Compound & System & Theory & Remark & ⁶⁷Zn NQCC (C_Q) [MHz] \\
\hline
amorphous InGaZnO$_4$ cooled from the melt at 270 K/ps & Zn atom (bonded to 4 O; 2.81 Å from the defect) at an O vacancy holding one H (charge +1; as H on metal; the missing O was bonded to 2 In and 2 Zn; nearest metals In at 1.9 Å, In at 2.4 Å, Zn at 2.8 Å, Zn at 2.8 Å and Zn at 3.0 Å) & HSE06 on r2SCAN geometries & such values missed their lab check; a learned potential made the glass & 19.2 \\